DFT results

[GW (G0W0@r²SCAN)] MgY2SnN4 (space group I-42m): theoretical bandgap energy = 1.99 eV
[GGA-PBEsol] LaIrSi₃ (space group I4mm, tetragonal): theoretical bandgap energy = 0.00 eV; vs measured: band gap 0 eV (a metal, no gap)